First-principles data

crystal; space group; system; method; remark; cleavage energy Ecl [J m⁻²]
monoclinic Sn2MoHfSe8; C2/m; ultrathin sheet, 2 ML; r²SCAN+rVV10; not the ground state; 0.32